DFT results

According to PBEsol, a substitutional iron impurity at the gallium site (next to 4 N) in ordered Ga₂.₅Al₀.₅N₂P in R3 (sublattice concentration 1/10) has a total magnetic moment per cell of 5 Bohr magnetons and a max. atomic spin moment ms of 3.639 Bohr magnetons.
According to r2SCAN, a neutral arsenic interstitial in Al₅As₃Se₃ in Pm (supercell size: 33 atoms) has a total magnetic moment per cell of 1 Bohr magnetons and a max. atomic spin moment ms of 0.286 Bohr magnetons.
According to PBEsol, a substitutional cobalt impurity at the lithium site in LiCaGaN₂ in P2₁/c (Co doping level: 12.5%) has a total magnetic moment per cell of 2 Bohr magnetons and a max. atomic spin moment ms of 1.588 Bohr magnetons.
According to r2SCAN, a substitutional selenium impurity at the nitrogen site (2-fold site) in CaN₆ in Fddd (sublattice concentration 1/36) has a total magnetic moment per cell of 1 Bohr magnetons and a max. atomic spin moment ms of 0.314 Bohr magnetons.